[DFT-PBEsol] Sn3NO4F3 (space group R3): conduction-band effective mass = 1.89 m0
[r²SCAN+D3(BJ)] ZrPt3S4Se4 (space group P3m1): conduction-band effective mass = 0.43 m0
[r²SCAN+D3(BJ)] CsNa4CuO2Se (space group P4/mmm): conduction-band effective mass = 0.71 m0
[SOGGA] Mg5S2Se3 (space group Imm2): conduction-band effective mass = 0.21 m0
[DFT-PBEsol] ordered Y2Si0.5Ge1.5O7 (space group #6): conduction-band effective mass = 0.49 m0
[DFT (r2SCAN)] BaSrC4 (space group P-1): conduction-band effective mass = 0.53 m0
[DFT (r2SCAN)] AlInW2O8 (space group P-3m1) (remark: doubtful): conduction-band effective mass = 2.44 m0
[DFT (LDA)] RbNaTeI6 (space group #149): conduction-band effective mass = 0.71 m0
[DFT-PBEsol] AlSc2Ga2N5 (space group R-3m): conduction-band effective mass = 0.43 m0
[hybrid DFT (HSE06)] AuGaSe2O8 (space group #12): conduction-band effective mass = 0.48 m0
[optB86b-vdW] Zn2CdSe2Te (space group #36): conduction-band effective mass = 0.07 m0
[mBJ] CdScAsS (space group #160): conduction-band effective mass = 0.34 m0